Computed values

PBEsol run on tetragonal Zn4SnSiO8 in I-4, -1.5% (110) biaxial strain finished: strain energy per atom = 2.964 meV atom⁻¹, average in-plane stress (σxx + σyy)/2 (tensile > 0) = -2.476 GPa
PBEsol run on Sn3Si7 in R3m, +2% uniaxial strain along [11-20] finished: mean lateral strain ε_lat = -0.537 %
PBEsol run on LaBiAl2O6 in P-3m1, on the lattice of LaYAl2O6 finished: average nearest-neighbor distance = 1.931 Å, ⟨d⟩ from the Bi site to its 6 NNs = 2.322 Å
PBE run on monoclinic Pt2Ni2Ga3Al3 in Pm, +3% (001) biaxial strain finished: D(E) averaged from about 0.2 eV below to about 0.2 eV above EF = 0.237 states/eV per atom, strain energy per atom = 19.84 meV atom⁻¹, average in-plane stress (σxx + σyy)/2 (tensile > 0) = 6.631 GPa
LDA run on rhombohedral GeBiSbTe4 in R3m, -1% (0001) biaxial strain finished: calculated VBM–CBM gap = 0.26 eV [lab value: unstrained GeBiSbTe4 (trigonal, R-3m): band gap 0.2 eV]
rev-vdW-DF2 run on TiSnS4 in P-3m1 finished: volume = 21.0 Å³ per atom
Stillinger-Weber (force field) run on trigonal ordered Cd0.2Zn0.8S in P3m1, -2% (0001) biaxial strain finished: strain energy per atom = 5.781 meV atom⁻¹, average in-plane stress (σxx + σyy)/2 (tensile > 0) = -2.187 GPa
LDA run on Cr2Se3 in R-3, on the lattice of Cr2S3 finished: lowest Γ-point phonon frequency excluding acoustic modes (imaginary reported as negative) = -86.73 cm^-1
PBE run on orthorhombic TlGaPAs in Pmm2 finished: bulk modulus = 53 GPa
PET-OMAD-S (machine-learned potential) run on Li2AgIn in F-43m finished: bulk modulus = 49 GPa
rev-vdW-DF2 run on cubic lanthanum hexaboride in Pm-3m finished: calculated VBM–CBM gap = 0.00 eV
r2SCAN run on monoclinic Mn3SiO5 in C2/m finished: largest local spin magnetic moment μ_spin = 4.560 μ_B
PBE run on gamma-TiH in P42/mmc, +3% biaxial strain in the (001) plane, other dimensions held finished: lowest Γ-point phonon frequency excluding acoustic modes (imaginary reported as negative) = 182.5 cm^-1
PBE run on C54-titanium disilicide, -3% axial strain along [001] at fixed cross-section finished: D(E) averaged from about 0.2 eV below to about 0.2 eV above EF = 0.348 states/eV per atom, strain energy per atom = 17.99 meV atom⁻¹, σ_uniaxial (tensile > 0) = -13.87 GPa
LDA run on trigonal Sn3ZrS4Se4 in P-3m1, lattice parameters set to Sn3GeS4Se4 values finished: calculated VBM–CBM gap = 0.36 eV
GLLB-SC run on GeBiInTe4, nanosheet, biaxial in-plane strain ε = -1% finished: effective mass of electrons = 0.27 m₀
PET-OMAD-S (machine-learned potential) run on trigonal Al3P2As in P3m1, uniaxial [1-100] strain of +1.5% finished: strain energy per atom = 1.592 meV atom⁻¹, σ_uniaxial (tensile > 0) = 1.604 GPa
PBE+D3 run on hexagonal Ba2Ag2PBi in P-6m2 finished: volume = 30.3 Å³ per atom
PBE run on trigonal Ga2NSb in P3m1 finished: D(E) averaged from about 0.4 eV below to about 0.4 eV above EF = 0.322 states/eV per atom
LDA run on orthorhombic Zr3SiO8 in Pmm2, lattice parameters set to Zr3TiO8 values finished: average nearest-neighbor distance = 1.912 Å, ⟨d⟩ from the Si site to its 4 NNs = 1.808 Å
PBEsol run on tetragonal tricadmium silicate in P4/nmm, +1% (001) biaxial strain finished: effective mass of electrons = 0.24 m₀
PBEsol run on SnHgSTe in R3m (remark: doubtful: it includes the strain energy of another functional's geometry) finished: formation energy = -0.07 eV/atom
MACE-MPA-0+D3(BJ) (machine-learned potential) run on trigonal Al8Te3Se3S2 in P3m1 finished: C44 = 10.15 GPa
rev-vdW-DF2 run on RuO4 in C2/c, +0.8% uniaxial strain along [001] finished: volume = 15.4 Å³ per atom
PBE+D3(BJ) run on Mg3Zn2O5 in Immm finished: volume = 9.6 Å³ per atom
PBEsol run on orthorhombic NbWTi2O8 in Immm, +4.5% axial strain along [100] at fixed cross-section finished: calculated VBM–CBM gap = 0.00 eV
PBE0@PBE run on tetragonal Ca2CdSnCl8 in P4mm, under 4.5 GPa finished: calculated smallest direct gap = 3.925 eV
PBE run on trigonal InAl2N3 in P3m1, uniaxial [11-20] strain of +1% (remark: without LO-TO splitting) finished: highest optical phonon frequency at Γ = 760 cm^-1
PBEsol run on Ba3ZrSn2O9 in P4/mmm finished: volume = 14.3 Å³ per atom
PBE+D4 run on η2-AlCu in C2/m finished: D(E) averaged from about 0.2 eV below to about 0.2 eV above EF = 0.212 states/eV per atom
PET-MAD-S 1.6+D3(BJ) (machine-learned potential) run on HfZr2S6 in P-3m1 finished: lowest Γ-point phonon frequency excluding acoustic modes (imaginary reported as negative) = 22.05 cm^-1
PBE+D3(BJ) run on Sn3N4 in P31c (remark: doubtful: it includes the strain energy of another functional's geometry) finished: formation energy = 0.34 eV/atom